* V4Cr3Mo2 in Cm: r²SCAN mean Mo–neighbor distance (8 nearest neighbors) 2.573 angstrom, mean Cr–neighbor distance (8 nearest neighbors) 2.551 angstrom